Simulation summary

Crystal  Space group  Theory  Hole mass along an axis tilted 7° from [11̄1] [mₑ]  Hole effective mass at 19° from the a axis [mₑ]
C₂₅H₂₈O₄  #1  r2SCAN+rVV10  15  17